{"formula": "MgCdZn2Te2S2", "sg": "Cm", "xc": "HSE06", "remark": "doubtful: it includes the strain energy of another functional's geometry", "ΔH_mix relative to MgCdZn2S4 (Cm) and MgCdZn2Te4 (Cm) [meV per atom]": 56.17}